Computed values

Within HSE, CsRbCdSnTe4 (I222) is found to have an energy of mixing from Rb2CdSnTe4 and Cs2CdSnTe4 in the I-42m structure of 2.715 meV/atom.
Within GGA-PBEsol, Ba3LaO4 (100) (I4/mmm, tetragonal) (8.0 Å slab) is found to have a density of states within about 0.2 eV of the Fermi level of 0.434 states/eV per atom.
Within r²SCAN, a (100) slab of TiCo2Al (about 9 Å thick, orientation given in the ordered crystal's axes, with gallium in place of the outermost aluminum) (remark: doubtful) is found to have a spin polarisation near the Fermi level of -34.32 % and a largest spin moment on one atom of 1.403 μB.
Within r²SCAN+D3(BJ)-ATM, Ag14GaSn (Amm2, orthorhombic) is found to have a density of states within about 0.4 eV of the Fermi level of 0.269 states/eV per atom.